{"compound": "Sc3PuS4", "space_group": "R-3m, No. 166", "method": "r²SCAN", "spontaneous magnetization [T]": 0.44, "spin polarization at EF [%]": 37}
{"compound": "Eu2RhSbO7", "space_group": "Imma, No. 74", "method": "r²SCAN", "spontaneous magnetization [T]": 1.00, "spin polarization at EF [%]": 100}